The (100) surface of MgPdGa [I4mm] (6.5 Å film) was studied in rMS-RPBEl (remark: doubtful), where its density of states within about 0.2 eV of the Fermi level equals 0.361 states/eV per atom.
A neutral interstitial H atom in Pb4SnS4Se [No. 12] (30-atom supercell, referenced to the pure elements) was studied in DFT-HSE06 (remark: doubtful: it includes the strain energy of another functional's geometry), where its formation energy equals 1.44 eV.
Hf3Zr3CoAlIn [No. 174] was studied in WC, where its density of states within about 0.4 eV of the Fermi level equals 1.031 states/eV per atom.
Within DFT-PBEsol, VZn2Ga [No. 123] is found to have a bulk modulus of 137 GPa.
A film with its surfaces parallel to the (111) planes of Mn3Rh (roughly 8 angstroms thick) was studied in rVV10, where its work function equals 5.24 eV.
A neutral Sr monovacancy in SrZnSb2 [No. 139] (40-atom supercell, referenced to the pure elements) was studied in PET-OMAD-S (machine-learned potential), where its formation energy equals 3.06 eV.
Mg4ScZn5(110) [No. 123] (slab thickness = 6.9 Å) was studied in DFT-HSE06 (remark: doubtful: the cells may differ in a second way, such as a distortion that only some of them made, so their differences needn't come from the stated change), where its density of states within about 0.2 eV of the Fermi level equals 0.426 states/eV per atom.
La3W2N6 [No. 139] was studied in PET-OMAD-S (machine-learned potential) (remark: without LO-TO splitting), where its highest zone-center phonon equals 684 cm-1.
Co3PtNi3(0001) [No. 176] (slab thickness = 10.2 Å) was studied in EAM (force field), where its surface energy equals 2.11 J/m2.
Within DFT-r2SCAN, Zn2Sn2PSb3 [No. 5] is found to have a calculated band gap of 0.30 eV.
CdHgTe2(110) [No. 122] (slab thickness = 13.8 Å) was studied in DFT-r2SCAN, where its electron affinity equals 4.26 eV.
Within DFT-HSE06, Ag2SiSeTe2(010) [No. 36] (slab thickness = 11.1 Å) is found to have an electron affinity of 3.94 eV.
Within PET-OMat-S (machine-learned potential), Sc2Pd3Al(10-10) [No. 164] (slab thickness = 11.7 Å) is found to have a surface energy of 1.29 J/m2.
Sb-site As in Al2PSb [No. 122] (1/16 substitution) was studied in DFT-HSE06, where its calculated widest gap near the Fermi level equals 1.802 eV and its calculated gap between filled and empty levels equals 1.802 eV.
Within DFT-r2SCAN, a neutral Mg monovacancy (6-fold site) in Mg3Ni4P4 [No. 12] (33-atom supercell) is found to have a mean outward shift of the defect site's first shell of neighbours of -0.040 Å and a largest shift of a host atom of 0.061 Å.
A neutral Hf vacancy (next to 4 Se and 2 Te) in HfSeTe [Cm] (27-atom cell) was studied in rVV10, where its density of states within about 0.4 eV of the Fermi level equals 0.410 states/eV per atom.
A neutral Pd-on-In antisite in Pd5InGe [P4/mmm] (28-atom cell, from the pure elements) was studied in DFT-PBEsol, where its formation energy equals 1.99 eV.
Within DFT-HSE06, SrCa5S6 [No. 12] is found to have a volume of 23.9 Å³/atom.
Y3AsS2(10-10) [No. 164] (slab thickness = 6.8 Å) was studied in DFT-r2SCAN, where its density of states within about 0.2 eV of the Fermi level equals 0.377 states/eV per atom.
Mn2AlSi(110) [No. 123] (slab thickness = 6.1 Å) was studied in DFT-HSE06 (remark: doubtful: it includes the strain energy of another functional's geometry), where its surface energy equals -0.40 J/m2.
CaAg2S2 [P-3m1] was studied in TM, where its calculated band gap equals 0.89 eV.
N substituting for C (next to 4 Si) in Ge3Si11C2 [P1] (1 in 4) was studied in r²SCAN+SOC, where its density of states within about 0.4 eV of the Fermi level equals 0.133 states/eV per atom.
Cs2PdSe2 [No. 71] was studied in DFT-r2SCAN, where its bulk modulus equals 28 GPa.
Ba-site La in BaSc2ZrO6 [No. 31] (1/4 substitution) was studied in DFT-PBEsol, where its net spin moment of the cell equals 1 μB and its largest spin moment on one atom equals 0.075 μB.